Calculated properties

We ran PBEsol on cubic CaZrF6 (Fm-3m) and found that its lowest ω_opt(Γ) (< 0 if imaginary) is 26.17 cm-1, its mean clamped-ion dielectric constant is 1.983, its polarization-averaged long-wavelength refractive index is 1.408 and its double refraction (n_e − n_o) is 0.000.
When rhombohedral Sb (strained +3.38% in shear between [1-100] and [0001]) is calculated with LDA, the lowest ω_opt(Γ) (< 0 if imaginary) is 93.55 cm-1.
We ran LDA on ScAl4Sb5 (I-4) and found that its lowest ω_opt(Γ) (< 0 if imaginary) is 61.80 cm-1.
We ran PBEsol on Cu2In (Cmcm) (external pressure of 8 GPa) and found that its lowest ω_opt(Γ) (< 0 if imaginary) is 95.75 cm-1.
We ran HSE06+D3 on HgPtCl6 (C2/m) (+3% [001] uniaxial strain, lateral dimensions fixed) and found that its lowest ω_opt(Γ) (< 0 if imaginary) is 16.61 cm-1.
When V2MoRe (F-43m) is calculated with MACE-MPA-0 (machine-learned potential), the lowest ω_opt(Γ) (< 0 if imaginary) is 199.3 cm-1.
We ran PBEsol on B19 MoPt (strained +2.4% in shear between [010] and [001]) and found that its lowest ω_opt(Γ) (< 0 if imaginary) is 95.47 cm-1.
We ran PBEsol on Ta2Ru2IrCo3 (C2/m) and found that its lowest ω_opt(Γ) (< 0 if imaginary) is 74.23 cm-1, its e-ph coupling constant is 0.365 and its electron mean free path λ (300 K) is 5.476 nm.
When Cs2PbF6 (P-3m1) is calculated with r2SCAN, the lowest ω_opt(Γ) (< 0 if imaginary) is 57.74 cm-1, the mean clamped-ion dielectric constant is 2.345, the polarization-averaged long-wavelength refractive index is 1.531 and the double refraction (n_e − n_o) is -0.025.
We ran PBEsol on WPd2Ag (P4/mmm) (+0.75% isotropic strain within the (001) plane) and found that its lowest ω_opt(Γ) (< 0 if imaginary) is 95.08 cm-1.
We ran MACE-MPA-0 (machine-learned potential) on Ni3In2Sn (P6/mmm) and found that its lowest ω_opt(Γ) (< 0 if imaginary) is 77.89 cm-1.
We ran PBEsol on K2NaGaI4 (P2/m) and found that its lowest ω_opt(Γ) (< 0 if imaginary) is 29.13 cm-1, its mean clamped-ion dielectric constant is 3.893 and its polarization-averaged long-wavelength refractive index is 1.973.